DFT results

| crystal | symmetry | case | method | work function [eV] |
|---|---|---|---|---|
| Sr3CaIr2O9(001) | P21/c, no. 14 | top layer O, then O, O, O and Sr2Ir2 | r2SCAN | 4.61 |
| DyNi2B2(11-1) | C2/c, no. 15 | top layer Dy, then Ni | r2SCAN | 2.76 |
| BaPd3Cu2(10-10) | P6/mmm, no. 191 | top layer half a layer of BaPd, then Cu | r2SCAN | 2.50 |
| AuIn4S3 | Pmmn | (010) surface, ending in half a plane of In over AuIn2S | r²SCAN+rVV10 | 4.08 |
| Sr3Pd2Sn4 | C2/m | (010) surface, ending in Sr3Pd2Sn4 over Sr3Pd2Sn4 | r2SCAN | 3.56 |
| La5Ge2C2 | Pbam | (110) surface, ending in La over La and C | r2SCAN | 2.97 |
| Ti3Pd5(100) | P4/mmm, no. 123 | top layer half a layer of Ti2Pd2, then TiPd3 | r2SCAN | 3.86 |
| antiperovskite Fe3PdN(111) | - | top layer half a layer of N, then Fe3Pd | r2SCAN | 5.18 |
| Ni3Ti-type TiPd3(10-10) | - | top layer TiPd, then 4 Pd | r2SCAN | 4.57 |
| Ti4IrAg(100) | P4/mmm, no. 123 | top layer half a layer of Ti2Ag, then Ti2Ir | r2SCAN | 3.38 |
| Co3B(110) | Pnma, no. 62 | top layer CoB, then 4 Co | r2SCAN | 4.96 |
| Sc4SbTe4 | C2/m | (101) surface, ending in Sc4SbTe4 over Sc4SbTe4 | r²SCAN+rVV10 | 4.06 |
| Ti3Ni4P4(100) | Pm, no. 6 | top layer Ni, then P | r2SCAN | 4.89 |
| Y2Ge3(011) | Immm, no. 71 | top layer half a layer of Ge, then Y | r2SCAN | 3.78 |
| Hf5Al2C3(10-11) | R-3m, no. 166 | top layer Hf, then C, Al, Hf and Hf | r2SCAN | 3.54 |
| Gd2Cu2Cd(110) | P4/mbm, no. 127 | top layer Gd, then Cu | r2SCAN | 3.16 |
| Co13Ga3(100) | Amm2, no. 38 | top layer Co3Ga, then Co3Ga and 4 Co | r2SCAN | 4.45 |
| Tb2Ni2Zn | Immm | (011) surface, ending in Tb over Ni | r2SCAN | 2.92 |
| Y3ZrN4(201) | Cmmm, no. 65 | top layer Y3ZrN4, then Y3ZrN4 | r2SCAN | 1.83 |
| RuIrO4(110) | I41md, no. 109 | top layer 2 O, then RuIr | r2SCAN | 5.78 |
| Ag2TeSe3 | Cc | (001) surface, ending in 2 Se over Ag2Te | r²SCAN+rVV10 | 5.41 |
| Ru2FeSi(100) | Fm-3m, no. 225 | top layer 2 Ru, then FeSi | r2SCAN | 4.25 |
| YMn4Al8(110) | I4/mmm, no. 139 | top layer 2 Al, then 2 Al and 2 Mn | r2SCAN | 4.02 |
| YHf2Sn(001) | Cmcm, no. 63 | top layer YHf2Sn, then YHf2Sn | r2SCAN | 3.79 |
| NbGe2(10-10) | P6222, no. 180 | top layer 2 Ge, then Ge | r2SCAN | 4.55 |
| TiW7 | Im-3m | (110) surface, ending in 4 W over TiW3 | r2SCAN | 4.84 |
| Ti6Sn2N | P-3m1 | (10-10) surface, ending in TiSn over 2 Ti | r2SCAN | 4.23 |
| Ti3VN4(210) | Pm-3m, no. 221 | top layer TiN (out of TiVN2), then Ti2N2 | r2SCAN | 3.07 |
| CuAuAl4 | P4/mmm | (100) surface, ending in CuAl2 over AuAl2 | r2SCAN | 4.52 |
| Y6Zn23(110) | Fm-3m, no. 225 | top layer half a layer of Zn, then Y2Zn11 | r2SCAN | 4.16 |
| Sc3FeC4(101) | Immm, no. 71 | top layer half a layer of Sc, then Sc and 2 C | r2SCAN | 3.05 |
| TiBi2(001) | Fddd, no. 70 | top layer Bi, then 2 Ti | r2SCAN | 4.32 |